formula, symmetry, system, theory, remark, photon energy at which the absorption coefficient reaches 1 μm⁻¹ [eV]
Rb2GaBiH2, Imm2, -, "r²SCAN+rVV10 with independent particles and r²SCAN+rVV10's gap, where absorption reaches 1 per μm", "by direct transitions alone, 0.17 eV above the indirect gap", 1.56
SnBa2P2F2, P-4m2, "gap: HSE06, wavelength: 589, thickness: 500", "r²SCAN with independent particles and HSE06's gap, where absorption reaches 1 per μm", -, 1.27